Simulation summary

crystal  system  theory  remark  Bader charge on the attacked Ge atom [e]  q_Bader(leaving Ge) [e]
amorphous GeSe  reaction Ge-Ge + HCl → Ge-Cl + H-Ge of one molecule with one Ge-Ge bond, at one 2.59 Å bond picked for a low product, with the attacked Ge bonded to 2 Se and 1 Ge, and the leaving Ge to 3 Se and 1 Ge at angles of 107°, 116° and 122° to the bond, before the molecule comes  r2SCAN+rVV10  a learned potential made the glass  0.52  0.66